1. hexagonal Cs$_{2}$AgAuSe$_{2}$ (cesium silver gold selenide) (#187): PET-MAD-S 1.6 (machine-learned potential) (remark: without LO-TO splitting) highest zone-center phonon 153 cm⁻¹
2. hexagonal vanadium monocarbide (VC) (#194), input structure: wurtzite (B4): HSE06 (remark: doubtful: it includes the strain energy of another functional's geometry) energy relative to the Cmcm structure -404.8 meV/atom
3. Rb3TaCO8 (Cm): mTASK (remark: doubtful) electron effective mass 3.69 electron masses
4. orthorhombic WMo$_{3}$CrC$_{5}$ (tungsten molybdenum chromium carbide) (#38): vdW-DF-cx (remark: doubtful: it includes the strain energy of another functional's geometry) formation energy -0.21 eV per atom
5. hexagonal Ba-Ga-Sn compound Ba$_{5}$Ga$_{5}$Sn (#187), biaxially strained by +1.2% in the (0001) plane: PBEsol density of states within about 0.4 eV of the Fermi level 0.431 states/eV per atom, energy relative to the unstrained cell 2.038 meV/atom, mean in-plane stress, positive in tension 0.806 GPa
6. orthorhombic ordered In$_{0.875}$Al$_{0.125}$P (#38): PET-MAD-S 1.6 (machine-learned potential) formation energy -0.41 eV per atom
7. RuFe2ZnC (P4/mmm), +3.6% uniaxial strain along [001], other dimensions held: PBEsol+SOC magnetic moment 0.78 μB per atom
8. orthorhombic HfZr$_{2}$GeO$_{8}$ (#65): MACE-MPA-0 (machine-learned potential) bulk modulus 185 GPa
9. monoclinic CaLaY$_{2}$Te$_{4}$ (calcium lanthanum yttrium telluride) (#10), uniaxially strained by +1.6% along [001]: rev-vdW-DF2 volume 31.1 Å³ per atom
10. monoclinic cuprous telluride (Cu$_{2}$Te) (#14): rVV10 shear modulus (Hill average) 22.00 GPa, Young's modulus (Hill average) 59.14 GPa, energy relative to the C2/m structure 62.03 meV/atom, Poisson's ratio (Hill average) 0.344, longitudinal speed of sound in a polycrystal 3.517 km/s, transverse speed of sound in a polycrystal 1.714 km/s
11. orthorhombic YAl$_{2}$BP$_{4}$ (#44): MACE-MPA-0 (machine-learned potential) (remark: without LO-TO splitting) highest zone-center phonon 875 cm⁻¹
12. rhombohedral Sr-Co-Ag compound Sr$_{4}$CoAg$_{3}$ (#166): PET-OMat-S (machine-learned potential) (remark: not the ground state) formation energy -0.03 eV per atom
13. MgHg2S3 (Cc): HSE06 calculated band gap 1.64 eV
14. orthorhombic Eu-In compound EuIn$_{2}$ (#74): PBEsol density 7.899 g/cm³, mean distance to the nearest neighbour 3.041 Å, lattice constant a 4.952 Å, lattice constant b 7.580 Å, lattice constant c 8.550 Å, mean distance from the In site to its 3 nearest neighbours 2.881 Å
15. orthorhombic Fe-Co-Ni compound FeCo$_{3}$Ni$_{4}$ (#71): EAM (force field) volume 11.1 Å³ per atom
16. rhombohedral Mn-Co-Al-Sn compound Mn$_{2}$Co$_{4}$AlSn (#166), using the Mn$_{2}$Co$_{4}$AlGe cell parameters: PBEsol magnetic moment 1.13 μB per atom